First-principles data

Calculations on Al substituting for Si (5-fold site) in SrHg2Si2 in Imm2 (under -1.2% of biaxial strain in the (001) plane (on the ordered crystal's own axes), 25% Al) with PBE+D4 yield an electronic DOS in a window of about ±0.4 eV centered on the Fermi energy of 0.303 states/eV per atom.
With RPBE, we obtain for Ti4MoWNi2Si8 in Cm an electronic DOS in a window of about ±0.4 eV centered on the Fermi energy of 0.440 states/eV per atom.
Calculations on W2CoAl5 in P4/mmm with PBEsol yield an electronic DOS in a window of about ±0.4 eV centered on the Fermi energy of 0.486 states/eV per atom, a spin polarization near the Fermi level of -41.44 % and a max. atomic spin moment ms of 1.248 μB.
Calculations on Zr3Au4Pb2 in P-62m with PBEsol yield an electronic DOS in a window of about ±0.4 eV centered on the Fermi energy of 0.478 states/eV per atom.
Calculations on the W_Se× defect (site 2 of 3) in NbSSe3W in P3m1 (24 atoms per supercell) with GFN1-xTB (tight binding) yield an electronic DOS in a window of about ±0.4 eV centered on the Fermi energy of 0.602 states/eV per atom.
Calculations on Ag5CuSn2 in Pm with LDA yield an electronic DOS in a window of about ±0.4 eV centered on the Fermi energy of 0.269 states/eV per atom.
With LDA, we obtain for Ag (remark: doubtful) an electronic DOS in a window of about ±0.4 eV centered on the Fermi energy of 0.284 states/eV per atom.
Calculations on the Ta_i× defect in bcc Ta (32 atoms per supercell) with PBE yield an electronic DOS in a window of about ±0.4 eV centered on the Fermi energy of 1.063 states/eV per atom.
Calculations on the Zn_Ag defect in AgAuSb in P4/nmm (sublattice concentration 1/8) with PBEsol yield an electronic DOS in a window of about ±0.4 eV centered on the Fermi energy of 0.299 states/eV per atom.
Calculations on the Au_In× defect in AuIn2Sb2 in P-1 (30 atoms per supercell) with rSCAN yield an electronic DOS in a window of about ±0.4 eV centered on the Fermi energy of 0.359 states/eV per atom.
With PBE+D3(BJ), we obtain for Ag7In3 in P3m1 an electronic DOS in a window of about ±0.4 eV centered on the Fermi energy of 0.324 states/eV per atom.
Calculations on C3Si5 in P1 with r2SCAN yield an electronic DOS in a window of about ±0.4 eV centered on the Fermi energy of 0.098 states/eV per atom.
With PBE, we obtain for Zr2AlC MAX phase in P63/mmc an electronic DOS in a window of about ±0.4 eV centered on the Fermi energy of 0.397 states/eV per atom.
Calculations on a two-dimensional structure of NbS2Se2W with GFN1-xTB (tight binding) yield an electronic DOS in a window of about ±0.4 eV centered on the Fermi energy of 0.572 states/eV per atom.
With PBEsol, we obtain for the Al_Si defect (next to 4 Si and 8 Ti) in GeSi3Ti4 in Fmmm (with 8.33% aluminum) an electronic DOS in a window of about ±0.4 eV centered on the Fermi energy of 0.607 states/eV per atom.
Calculations on a neutral Co-on-Pt antisite in FeCo2Pt in Pmmm (32-atom cell) with r2SCAN+rVV10 yield an electronic DOS in a window of about ±0.4 eV centered on the Fermi energy of 0.869 states/eV per atom, a spin polarization near the Fermi level of -70.15 %, a M_tot per cell of 57.52 μB and a max. atomic spin moment ms of 2.989 μB.
With PBE, we obtain for BiCuOTe in P4/nmm an electronic DOS in a window of about ±0.4 eV centered on the Fermi energy of 0.139 states/eV per atom.
With PBEsol, we obtain for FeNi2 in I4/mmm an electronic DOS in a window of about ±0.4 eV centered on the Fermi energy of 1.005 states/eV per atom, a spin polarization near the Fermi level of -40.81 % and a max. atomic spin moment ms of 2.552 μB.
Calculations on CaReS6Sr2 in I4/m with PBE (remark: doubtful: the average over energy may be far from the value at the Fermi level itself, and can even change the other way) yield an electronic DOS in a window of about ±0.4 eV centered on the Fermi energy of 0.534 states/eV per atom.
With PBEsol, we obtain for the Vac_Ni× defect in pyrite-type NiS2 (24 atoms per supercell) an electronic DOS in a window of about ±0.4 eV centered on the Fermi energy of 0.676 states/eV per atom.
With PBEsol, we obtain for N2TiZr in Cmmm an electronic DOS in a window of about ±0.4 eV centered on the Fermi energy of 0.381 states/eV per atom.
Calculations on Si4Ge3C in P-43m with GFN1-xTB (tight binding) yield an electronic DOS in a window of about ±0.4 eV centered on the Fermi energy of 0.168 states/eV per atom, a Voigt–Reuss–Hill shear modulus of 46.31 GPa, an aggregate Young's modulus Y (VRH) of 120.3 GPa, a ΔH_mix relative to SiGe (F-43m) and SiC (F-43m) of 138.2 meV atom⁻¹, a Hill-averaged Poisson ratio of 0.299 and an empirical Vickers hardness estimate of 6.993 GPa.
With PBEsol, we obtain for the As_Ni× defect in AsNiRh in P4/nmm (24 atoms per supercell) an electronic DOS in a window of about ±0.4 eV centered on the Fermi energy of 0.389 states/eV per atom.
Calculations on SrPd2As2 in P2/m with optB88-vdW yield an electronic DOS in a window of about ±0.4 eV centered on the Fermi energy of 0.383 states/eV per atom.